Formula	Symmetry	Functional	Result
Ag2ScSn	P4/mmm	GGA-PBEsol	stiffness matrix element C13 73.17 GPa; stiffness matrix element C33 123.3 GPa; stiffness matrix element C44 40.79 GPa; isotropically averaged Drude plasma energy 5.082 eV; ħω_p,ab 4.869 eV; ωp ∥ c 5.485 eV
BaCa3Te4	P4/mmm	GGA-PBEsol	stiffness matrix element C13 12.12 GPa; stiffness matrix element C33 89.57 GPa; stiffness matrix element C44 15.10 GPa; Poisson's ratio (Hill) 0.254; longitudinal wave speed cL in a polycrystal 3.786 km s⁻¹; vt (polycrystal) 2.174 km s⁻¹
Pt2CdGa	P4/mmm, no. 123	HSE	stiffness matrix element C13 148.9 GPa; stiffness matrix element C33 216.4 GPa; stiffness matrix element C44 51.91 GPa; Poisson's ratio (Hill) 0.372; longitudinal wave speed cL in a polycrystal 3.901 km s⁻¹; vt (polycrystal) 1.763 km s⁻¹
BaSrBiF	P4/nmm, no. 129	GGA-PBEsol	stiffness matrix element C13 20.91 GPa; stiffness matrix element C33 47.96 GPa; stiffness matrix element C44 10.98 GPa; Poisson's ratio (Hill) 0.312; longitudinal wave speed cL in a polycrystal 2.774 km s⁻¹; vt (polycrystal) 1.450 km s⁻¹
BeHgSi2P4	I-4, no. 82	GGA-PBEsol	stiffness matrix element C13 67.07 GPa; stiffness matrix element C33 143.7 GPa; stiffness matrix element C44 68.02 GPa; Poisson's ratio (Hill) 0.254; longitudinal wave speed cL in a polycrystal 6.118 km s⁻¹; vt (polycrystal) 3.513 km s⁻¹
Zr2CuHg	P4/mmm, no. 123	HSE	stiffness matrix element C13 96.35 GPa; stiffness matrix element C33 163.3 GPa; stiffness matrix element C44 44.47 GPa; Poisson's ratio (Hill) 0.368; longitudinal wave speed cL in a polycrystal 3.974 km s⁻¹; vt (polycrystal) 1.817 km s⁻¹
ThOHF	R-3m, no. 166	HSE06+D3(BJ)	stiffness matrix element C13 15.59 GPa; stiffness matrix element C33 55.14 GPa; stiffness matrix element C44 6.30 GPa; Poisson's ratio (Hill) 0.329
BaYTe2	P4/mmm, no. 123	GGA-PBEsol	stiffness matrix element C13 7.57 GPa; stiffness matrix element C33 128.1 GPa; stiffness matrix element C44 13.18 GPa; isotropically averaged Drude plasma energy 3.843 eV; ħω_p,ab 3.854 eV; ωp ∥ c 3.821 eV